First-principles data

Calculations on trigonal Ca3Cu2Zn2P4 in No. 164 with vdW-DF2 (remark: doubtful: the gap is so narrow that the bands may be crossed or inverted) yield a theoretical minimum direct energy gap of 0.090 eV.
With rVV10, we obtain for rhombohedral Fe2Sb3 in No. 167 (-1.5% (0001) biaxial strain) (remark: doubtful: the run may have ended in a false, metastable or unconverged electronic or spin state) a MAE (positive for easy axis) of -0.029 meV per atom and an E_MCA/V (easy axis positive) of -0.231 MJ/m³.
Calculations on CuHfF6 in R-3 with vdW-DF-cx yield a theoretical energy gap of 0.0 eV.
Calculations on Ga2Al4N3P3 in P3m1 with PET-MAD-S 1.6 (machine-learned potential) yield a formation energy per atom of -0.7 eV/atom.
Calculations on monoclinic Ag2HgSiS3Te in No. 8 (+2% (010) biaxial strain) with PET-OMAD-S (machine-learned potential) yield a volume per atom of 24 Å³/atom.
With DFT (PBEsol), we obtain for TaRhCo2 in P4/mmm (-1% biaxial strain in the (100) plane) a volume per atom of 12 Å³/atom.
With AFQMC, we obtain for KHI2 in R-3m an E_coh per atom of 2.269 eV/atom.
With GW (G0W0@HSE06), we obtain for C2Cl4N3P in Cmcm (at 2 GPa) a theoretical minimum direct energy gap of 6.169 eV.
With GLLB-SC, we obtain for tetragonal BaBiSe2F in No. 129 an average electron effective mass of 0.18 m0.
Calculations on hexagonal Y6FeBi2 in No. 189 with DFT (PBEsol) yield a D(E) averaged from about 0.2 eV below to about 0.2 eV above EF of 1.021 states/eV per atom, a spin polarization near EF of 13.53 %, a largest on-site spin moment of 1.278 μB, a MAE (positive for easy axis) of -0.006 meV per atom, an E_MCA/V (easy axis positive) of -0.036 MJ/m³ and an atomic orbital magnetic moment (most magnetic element) of 0.049 μB.
Calculations on rhombohedral MoFeIrPb in No. 160 with optB88-vdW yield a total magnetic moment per atom of 0.0 μ_B/atom.
With r2SCAN meta-GGA, we obtain for Ni2Pd4Au3In3 in P3m1 a volume per atom of 16 Å³/atom.
With HSE06 hybrid DFT, we obtain for orthorhombic Mg5Ag6Al in No. 71 a theoretical energy gap of 0.0 eV.
With rSCAN, we obtain for rhombohedral CaCu3SiGe3O12 in No. 148 a largest on-site spin moment of 0.655 μB.
With r²SCAN+rVV10, we obtain for monoclinic MnGeO4 in No. 12 a formation energy per atom of -1.8 eV/atom.
With SCAN, we obtain for alpha-Ta2C in P-3m1 (-4.5% biaxial strain in the (10-10) plane) (remark: doubtful) an average band velocity magnitude at EF of 4.384 10⁵ m/s.
With HSE06 hybrid DFT, we obtain for triclinic Zn2HgS3 in No. 1 a formation energy per atom of -0.6 eV/atom.
Calculations on Zr4Mo2C3 in P3m1 with HSE06 hybrid DFT yield a theoretical energy gap of 0.0 eV.
With HLE17, we obtain for rhombohedral Ga3AlN3P in No. 160 a theoretical energy gap of 0.5 eV.
With r2SCAN meta-GGA, we obtain for cubic V3GaC in No. 221 a total magnetic moment per atom of 0.6 μ_B/atom.
Calculations on orthorhombic Ti3C2N in No. 71 (under an applied pressure of 9 GPa) with DFT (PBEsol) yield a volume per atom of 9 Å³/atom.
With PBEsol+DMFT, we obtain for cubic NiAgAs in No. 216 a largest paramagnetic-state d-shell local moment at long times of 0.109 μB, a largest instantaneous d-shell moment m_inst of 0.996 μB and a ratio of the quasiparticle effective mass to the band mass of 1.339.
Calculations on Zr2Sn in P4/nmm (on the lattice of Zr2Ge) with HSE12s yield a theoretical energy gap of 0.0 eV.
Calculations on rhombohedral RuCoNi2Si8 in No. 166 (under an applied pressure of 9 GPa) with r2SCAN meta-GGA yield an a-axis length of 3.749 Å, a lattice constant c of 37.51 Å, a density of 5.478 g/cm^3, a mean nearest-neighbour (NN) spacing of 2.285 Å, a minimum distance from Si to its nearest neighbors of 2.242 Å and a maximum first-shell Si–neighbour separation r_max of 2.887 Å.